First-principles data

the reaction Ir(MeCp)(chd)* → Ir(cyclo[CH2CHCHCHCHCH])(MeCp)* + H* on Ir(211) precovered with 5.5 H per nm², 1.82 nm² cell, chd: 1,3-cyclohexadiene | harmonic transition-state theory on rev-vdW-DF2 (remark: this method missed its lab check on clean surfaces' barriers; an adsorbate's ring lies on the surface, and has nearly left its metal; may be too fast, as any rise to the separated fragments isn't counted) | log10 of the forward rate constant in s⁻¹ at 200 °C: 8.2 | log10 of the forward rate constant in s⁻¹ at 300 °C: 9.0 | log10 of the forward rate constant in s⁻¹ at 400 °C: 9.6